Simulation summary

r2SCAN+D3(BJ) predicts that a sheet of In3GaSe4 (Pm) (2 layers) has an electron effective mass m* of 0.17 m₀.

vdW-DF3-opt1 gives BaSiSe3 (#12) an electron effective mass m* of 0.74 m₀.

PBEsol+D3 predicts that Tl2O2ClBr (#25) has an electron effective mass m* of 0.23 m₀.

PBEsol predicts that Ag4AlGa3Se8 (P1) has an electron effective mass m* of 0.07 m₀.

LDA predicts that In3Y3Se2S4 (#1) (remark: doubtful) has an electron effective mass m* of 0.39 m₀.

HSE06 gives the francium lithium arsenide FrLi2As (#59) an electron effective mass m* of 0.18 m₀.

r2SCAN+D3(BJ) gives Sn2Zr3HfS4Se8 (#8) (remark: doubtful) an electron effective mass m* of 0.47 m₀.

r2SCAN gives AuCs5O2Te (#123) (remark: doubtful) an electron effective mass m* of 1.03 m₀.

MS1 predicts that AlGaSTeSe (#1) has an electron effective mass m* of 0.52 m₀.

OFR2 gives Zr2HfS3Se3 (#146) an electron effective mass m* of 0.61 m₀.

PBEsol gives thortveitite-type Mg2P2O7 an electron effective mass m* of 0.46 m₀.

mBEEF predicts that a sheet of HgTeCl (P-1) (4 layers) has an electron effective mass m* of 0.19 m₀.